Within harmonic transition-state theory on optB88-vdW//rev-vdW-DF2, the decomposition of adsorbed cyclo[C(CH$_{2}$CH$_{3}$)(SiCl)CHCHCHCH] to adsorbed cyclo[C(CH$_{2}$CH$_{3}$)(Si)CHCHCHCH] and adsorbed Cl on Si-terminated IrSi(011) (cell axes b < a < c) (remark: the same calculation in rev-vdW-DF2 missed its lab check on barriers; the saddle has no imaginary mode on a rigid slab) is found to have a log10 of the forward rate constant in s⁻¹ (200 °C) of 10.6, a log10 of the forward rate constant in s⁻¹ (300 °C) of 11.0, a log10 of the forward rate constant in s⁻¹ (400 °C) of 11.2 and a log10 of the backward rate constant in s⁻¹ (300 °C, per site at unit coverages) of 10.3.
Within PBE0-D3(BJ)//ωB97X-D3(BJ), the gas-phase dissociation GaMe2(CH2tBu) → GaMe(CH2tBu) + CH3 (remark: not checked against measurements) is found to have a bond dissociation energy at 0 K of 3.09 eV.
Within r2SCAN+rVV10//rev-vdW-DF2, spinel Co$_{3}$O$_{4}$ (remark: not checked against measurements; open d shells are described poorly without a U) is found to have a harmonic free energy of formation at 200 °C (from solid Co and O2 gas at 1 bar) of -1.149 eV/atom, a harmonic free energy of formation at 300 °C (from solid Co and O2 gas at 1 bar) of -1.092 eV/atom and a harmonic free energy of formation at 400 °C (from solid Co and O2 gas at 1 bar) of -1.036 eV/atom.
The band of the Mo-O stretch of OH bonded to Mo (mixed with the motion of the slab's own bonds; one mode per cell) at the reacting site after the step O-MoCl4* + H2O → O-MoCl3(OH)* + HCl (earlier: MoCl5 binds at O-H and loses Cl as HCl) on α-cristobalite SiO2(101) with 4.9 single silanols per nm² (1.6 nm² cell) was studied in r2SCAN+rVV10 (remark: the product may have lower forms), where its mean length of the stretching bonds equals 1.857 Å and its Cartesian force constant between the bond's two atoms (along the bond) equals 21.1 eV/Å².
the reactant complex of the gas-phase reaction HfCp2Cl2 + C6H5OH → Hf(OC6H5)Cp2Cl + HCl (singlet; second reactant: a molecular model of a phenolic hydroxyl; surface modeled: an oxidised carbon mask, or a resist) was studied in ωB97M-V//ωB97X-D3(BJ) (remark: not checked against measurements), where its enthalpy at 298 K relative to the separated reactants equals -37.4 kJ/mol.
A surface Mo atom (bonded to 10 Mo, and to O of the adsorbate; level with the adsorbate-free surface's top heavy atom; one of 3 alike) beside intact adsorbed EtCOOH on bare Mo(110) slab (θ = 0.89 nm⁻²) was studied in PBEsol ΔSCF on r2SCAN+rVV10 geometries (remark: its lab check passed, but had no case like this), where its core-level Mo 3d5/2 binding energy (from the Fermi level, calibrated to one measured line) equals 227.84 eV and its core-level Mo 3d5/2 binding-energy shift (relative to the substrate's own line) equals -0.05 eV.
the reaction CNH* → NH* + C* on Si/Ti-terminated C54-TiSi2(131) (axes a < b < c) was studied in rev-vdW-DF2, where its C-N distance in the transition state (breaking bond) equals 2.17 Å, its magnitude of the transition state's imaginary frequency (rigid slab) equals 437 cm-1, its net Bader charge on the adsorbate in the transition state equals -2.70 e and its zero-point correction to the forward barrier equals -0.09 eV.
Within r2SCAN ΔSCF on r2SCAN+rVV10 geometries, a surface Ru atom (bonded to H and 9 Ru; 1.2 Å below the adsorbate-free surface's top heavy atom) beside intact adsorbed SiMe4 on Ru(0001), with a quarter layer of O in hcp hollows (2×2) (coverage 0.99 per nm²) (remark: its lab check passed, but had no case like this) is found to have a core-level Ru 3d5/2 binding energy (from the Fermi level, calibrated to one measured line) of 279.58 eV, a core-level Ru 3d5/2 binding-energy shift (relative to the substrate's own line) of -0.42 eV, an initial-state part of the Ru 3d5/2 shift (relative to the substrate's own line) of -0.38 eV and a final-state (screening) part of the Ru 3d5/2 shift (relative to the substrate's own line) of -0.04 eV.
A defect pair of fluorine replacing carbon and a silicon vacancy in 4H-SiC (4H polytype, charge -2, spin 1/2, on the hexagonal site of Si and the quasi-cubic site of C, about C1 symmetry, nucleus: C with 4 Si at 1.88 to 1.92 Å, 2.91 Å from the atom with the most spin) was studied in PBEsol on HSE06 geometries, where its isotropic ¹³C hyperfine coupling a equals 16.1 MHz, its axial ¹³C hyperfine coupling b (A∥ = a + 2b) equals 3.63 MHz and its net spin on the atom (in its Voronoi cell) equals 0.035 electrons.
Within scalar-relativistic r2SCAN, a two-atom system of uncharged Xe and Cs in free space (lowest electronic state found, relative to the separated-atom limit) (remark: not checked against measurements) is found to have an interaction energy (1.4 Å apart) of 95.38 eV, an interaction energy (1.5 Å apart) of 70.89 eV, an interaction energy (1.6 Å apart) of 53.50 eV, an interaction energy (1.8 Å apart) of 30.29 eV, an interaction energy (2 Å apart) of 16.96 eV and an interaction energy (2.2 Å apart) of 9.549 eV.
O interstitial in amorphous InGaZnO$_{4}$ (peroxo site (q = 0 geometry), O(1)–Ga 1.95/2.16 Å, O(2)–Zn 1.99 Å, O(2)–Ga 2.03 Å) was studied in DFT-r2SCAN (remark: a learned potential made the glass; not checked against measurements, and a related check on crystals missed; one site in one model; includes a lasting rearrangement of the glass), where its transition level above valence band (0/-2) equals 1.12 eV.
Within DFT-HSE06, arsenic replacing oxygen in monoclinic HfO$_{2}$ (P2$_{1}$/c) (3-coordinate O site, mean O–Hf bond length 2.08 Å, spin-only moments 0 μB (charge +3) and 1 μB (charge +2), charge +3 in a higher-lying local minimum) (remark: it has rearranged away from the named sites; one charge is never the lowest (negative U); the host also self-traps holes; such values missed their lab check) is found to have an emission width at 0 K (hole capture at charge +2) of 0.40 eV.
a two-atom system of uncharged F and Mn in free space (screened-to-unscreened ratio of the internuclear potential, for the lowest state found) was studied in scalar-relativistic r2SCAN (remark: not checked against measurements), where its screening function (0.125 Å apart) equals 0.423, its screening function (0.15 Å apart) equals 0.368, its screening function (0.2 Å apart) equals 0.279, its screening function (0.25 Å apart) equals 0.216, its screening function (0.3 Å apart) equals 0.173 and its screening function (0.35 Å apart) equals 0.141.
Within DFT-PBEsol, Ba-doped monoclinic HfO$_{2}$ (P21/c) with Ba on 6.25% of cation sites and charge-compensating vacancies on 3.12% of O sites (film constrained in plane to the (001) net of the polar phase, biaxially strained by 0%, own lowest-energy orientation, alloy modeled by one Hf$_{30}$Ba$_{2}$O$_{62}$ SQS) (remark: not checked against measurements) is found to have a shortest edge of the pseudocubic cell of 5.016 Å, a middle edge of the pseudocubic cell of 5.273 Å and a longest edge of the pseudocubic cell of 5.341 Å.
An In atom (neighbours O at 2.03, 2.07, 2.09, 2.16 and 2.25 Å; nearest metal In at 3.15 Å; 2.83 Å from the defect) at interstitial H (charge +1; as a hydroxyl; nearest metals In at 2.6 Å, Ga at 2.8 Å, In at 2.8 Å, Ga at 3.0 Å and Ga at 3.0 Å) in amorphous In-Ga oxide (In:Ga = 1:1) was studied in DFT-r2SCAN (remark: not checked against measurements; a learned potential made the glass; without the cell's charged background, about 0.2 eV higher per unit of positive charge; with the core hole its sign may differ), where its initial-state In 1s binding-energy shift (relative to its element's mean in the defect-free film) equals 0.38 eV and its initial-state In 1s binding-energy shift (relative to the same atom without the defect) equals 0.46 eV.
TiCl$_{4}$ on the bare (110) surface of rutile TiO$_{2}$ (undissociated, 0.87 molecules/nm²) was studied in RPBE-D3//r2SCAN+rVV10 (remark: not checked against measurements; depends on the slab's thickness; at best metastable, as a reacted form is lower in r2SCAN+rVV10), where its adsorption energy (negative if bound) equals -0.66 eV.